DFT results

## hexagonal LuPdIn in No. 189, element: H
r²SCAN results
mean binding energy of the H that fills it: 0.39 eV

## hexagonal U3Rh2HgZn3 in No. 189, element: H
r²SCAN results
mean binding energy of the H that fills it: 0.11 eV